Simulation summary

We ran GW (G0W0 from HSE06) on rhombohedral CdCN₂ [R3̄m] (+0.5% biaxial strain in the (0001) plane) and found that its calculated minimum direct energy gap is 4.231 eV.
When Sr2Ca4TeSe5 [C2] (+1.12% shear strain between [100] and [010]) is calculated with DFT (r2SCAN), the lowest optical phonon frequency at Γ (imaginary shown as negative) is 83.68 1/cm.
When orthorhombic BaMnNiSb₂ [F222] is calculated with hybrid DFT (HSE06) (remark: doubtful: it relaxed to a cell whose proportions differ from the given one's by over 8%), the magnetic moment is 1.00 Bohr magnetons per atom.
We ran DFT (r2SCAN) on tetragonal TaIrPdNi [I4̄m2] and found that its E_f is -0.44 eV per atom.
We ran hybrid DFT (HSE06) on tetragonal Mg₂YPd₃ [P4/mmm] and found that its near-Fermi-level density of states (DOS, window half-width ≈ 0.2 eV) is 0.356 states/eV per atom, its G_Hill is 24.94 GPa, its aggregate Young's modulus Y (VRH) is 68.56 GPa, its elastic stiffness coefficient c11 is 107.0 GPa, its elastic stiffness coefficient c12 is 76.10 GPa and its elastic stiffness coefficient c13 is 87.20 GPa.
When tetragonal ordered NiGa₀.₂₅Al₀.₇₅ [P4/mmm] is calculated with DFT (PBEsol), the volume per atom is 11.8 A^3/atom.
We ran vdW-DF-C09 on orthorhombic TaGeSi [Fdd2] (on the lattice of MoGeSi) and found that its near-Fermi-level density of states (DOS, window half-width ≈ 0.2 eV) is 0.335 states/eV per atom.
When tetragonal NiCo₂GeSi₂ [P4mm] is calculated with DFT (r2SCAN) (remark: without LO-TO splitting), the highest-frequency Γ mode without LO–TO splitting is 415 1/cm.
We ran DFT (r2SCAN) on Ba2CuAuO4 [P4/mmm] and found that its lowest optical phonon frequency at Γ (imaginary shown as negative) is 72.02 1/cm.
We ran DFT (PBEsol) on rhombohedral BiInSe₂ [R3m] and found that its lowest optical phonon frequency at Γ (imaginary shown as negative) is 51.33 1/cm.
We ran MACE-MPA-0 (machine-learned potential) on tetragonal ordered Ba₀.₂₅Sr₀.₇₅Te [P4/mmm] and found that its volume per atom is 39.6 A^3/atom.
When tetragonal Rb₂BeCdAs₂ [P4̄m2] is calculated with DFT (r2SCAN), the E_f is -0.37 eV per atom.
When rhombohedral Sn₂AsTe [R3̄m] is calculated with optB86b-vdW (remark: doubtful), the ⟨vF⟩ is 6.997 10⁵ m/s.
When tetragonal Si₃C [P4̄m2] (-0.8% biaxial strain in the (001) plane) is calculated with GFN1-xTB (tight binding), the volume per atom is 15.9 A^3/atom.
When orthorhombic Ga₂AlP₂As [Imm2] (+3% biaxial strain in the (010) plane) is calculated with DFT (PBEsol) (remark: doubtful), the ⟨ε∞⟩ is 10.97, the average κL at 300 K is 29.21 W/m-K, the mean κ_lat of the monoisotopic crystal at T = 300 K is 29.77 W/m-K and the direction-averaged n(0) is 3.312.
When BaSrPt2Ge6 [Amm2] is calculated with PBEsol+U, the near-Fermi-level density of states (DOS, window half-width ≈ 0.2 eV) is 0.320 states/eV per atom.
We ran DFT (PBEsol) on monoclinic InGaV₂O₈ [C2/m] and found that its G_Hill is 49.23 GPa, its aggregate Young's modulus Y (VRH) is 125.2 GPa, its highest Γ-point phonon frequency of the simulation cell is 942.9 1/cm, its ΔE_mix vs. Cmcm InVO₄ and Cmcm GaVO₄ is -0.958 meV atom⁻¹, its Hill-averaged Poisson ratio is 0.272 and its longitudinal sound velocity vl (polycrystalline) is 5.857 km s⁻¹.
When Na2CaHfTe4 [P2/m] (at 8 GPa) is calculated with hybrid DFT (HSE06), the cell parameter a is 7.232 angstrom, the cell length b is 4.102 angstrom, the lattice parameter c is 7.295 angstrom, the crystal density is 6.263 g/cm3, the mean nearest-neighbour (NN) spacing is 2.896 angstrom and the shortest bond length from Hf to its first coordination sphere is 2.830 angstrom.
We ran rVV10 on monoclinic Bi₃SbS₃Te₃ [Pm] (-0.8% uniaxial strain along [010]) and found that its E_strained − E_unstrained is 0.370 meV atom⁻¹ and its uniaxial tensile stress (negative in compression) is -0.480 GPa.
When cubic K₂HfTaO₆ [Fm3̄m] is calculated with DFT (PBEsol), the near-Fermi-level density of states (DOS, window half-width ≈ 0.2 eV) is 0.522 states/eV per atom, the G_Hill is 98.89 GPa, the aggregate Young's modulus Y (VRH) is 248.8 GPa, the elastic stiffness coefficient c11 is 382.8 GPa, the elastic stiffness coefficient c12 is 65.28 GPa and the elastic stiffness coefficient c44 is 71.32 GPa.
We ran DFT (PBEsol) on RbMg4P2As [P4/mmm] (+2.4% uniaxial strain along [100]) and found that its volume per atom is 25.0 A^3/atom.
We ran DFT (PBEsol) on tetragonal Ti₂CuAl₈ [P4/mmm] and found that its electrical resistivity at 300 K is 28.1 μΩ-cm.
We ran DFT (PBEsol) on CsCl-type CoSi (+1% uniaxial strain along [001]) and found that its crystal density is 6.936 g/cm3, its mean nearest-neighbour (NN) spacing is 2.383 angstrom, its shortest bond length from Si to its first coordination sphere is 2.383 angstrom, its longest Si–neighbour distance in the first coordination sphere is 2.383 angstrom and its avg. transverse strain εT is -0.601 %. Measurements on unstrained CoSi (cubic, P213) find a density of 6.65 g/cm³.
We ran hybrid DFT (HSE06) on BaPtAu4 [Cmmm] (at 2 GPa) and found that its lowest optical phonon frequency at Γ (imaginary shown as negative) is 46.14 1/cm.